Calculated properties

W-for-Ir substitution at the Σ5 (310)[001] symmetric tilt grain boundary in IrAl of CsCl type, 1 solute atom per 0.85 nm² / RPBE (remark: not checked against measurements) / segregation energy at the most stable site, relative to a substitutional site in bulk IrAl (negative = favorable segregation): -0.45 eV